{"formula": "Li₂TiCl₆", "sg": "#162", "case": "cell parameters taken from Li₂TiBr₆", "xc": "HSE06+D3", "theoretical smallest direct gap [eV]": 3.673}